Simulation summary

When the reaction O-H* + Hf(NMe2)4 → O-Hf(NMe2)3* + HNMe2 (Hf(NMe2)4 = tetrakis(dimethylamido)hafnium) at a full inhibitor layer of (dimethylamino)trimethylsilane (bound by SiMe3(NMe2) + H* → SiC3H9* + C2H7N; 3.1 per nm²) on hydroxylated monoclinic HfO$_{2}$($\bar{1}$11) surface with 2.3 terminal and 2.3 bridging OH groups per nm² (in-plane cell area 1.31 nm², pressure of the gas 10 Pa) is calculated with transition-state theory on rev-vdW-DF2//r2SCAN+rVV10 (remark: not checked against measurements; from a constrained structure, not a true saddle; the final products' energy is unknown; with estimated vibrations), the log10 of the net rate per site in s⁻¹, ignoring competing reactions (150 °C) is -59.7, the log10 of the net rate per site in s⁻¹, ignoring competing reactions (250 °C) is -49.9 and the log10 of the net rate per site in s⁻¹, ignoring competing reactions (350 °C) is -43.3. When Mo(CO)6 adsorbed on a full inhibitor layer of methanesulfonic acid (bound by MeSO3H → CH3SO3* + ½ H2; 5.6 per nm²) on bare (100) face of TiN (supercell area of 1.78 nm²) is calculated with rev-vdW-DF2//r2SCAN+rVV10 (remark: not checked against measurements), the molecular adsorption energy (negative if bound) is -0.29 eV.